First-principles data

Crystal; Symmetry; Case; Method; Calculated VBM–CBM gap [eV]
Ga8P4As3Sb; P3m1; +2% uniaxial strain along [11-20], other dimensions held; DFT-HSE06; 0.21
C12H12N2Te2; P-1; at 2 GPa; RS-DDH; 2.70